Calculated properties

## In2SeS (100) (#31), 8.2 Å film
LDA results
remark: doubtful: it includes the strain energy of another functional's geometry
specific surface energy: 0.58 J/m^2

## AlB2-type CrB2 (11-20) (#191), 4.4 Å film
r2SCAN results
remark: doubtful: it includes the strain energy of another functional's geometry
specific surface energy: 2.88 J/m^2